First-principles data

Compound	Symmetry	System	Functional	Remark	Result
tetragonal PbGeO₂	P4/nmm	-	rev-vdW-DF2	-	calculated smallest direct gap 1.571 eV
Zn2Hg2SeTe3	Pmm2	-	GGA-PBE	-	volume 31.5 Å³ per atom
Nb₂CAl MAX phase	P6₃/mmc	-	SevenNet-0 (machine-learned potential)	without LO-TO splitting	top optical phonon 615 cm⁻¹
rhombohedral AgLiCl₂	R-3m	-	GGA-PBEsol	-	density 4.157 g/cm³; mean distance to the nearest neighbour 2.613 Å; lattice constant a 3.729 Å; lattice constant c 18.48 Å; mean distance from the Li site to its 6 nearest neighbours 2.577 Å
rhombohedral SrSc₂SnO₆	R32	-	LDA	-	mean electron mass 0.40 electron masses
WSSe	P-6m2	P-6m2 order with 7% unlike pairs	r²SCAN	doubtful: it includes the strain energy of another functional's geometry	energy of formation -0.73 eV per atom
Mg4P2Se	P4/mmm	-	LDA	-	volume 20.6 Å³ per atom
trigonal K₂BiAsSnS₆	P3	-	r²SCAN	-	lattice constant a 6.829 Å; lattice constant c 7.386 Å; density 3.747 g/cm³; mean distance to the nearest neighbour 2.566 Å; shortest distance from As to its first shell of neighbours 2.299 Å; longest distance from As to its first shell of neighbours 2.299 Å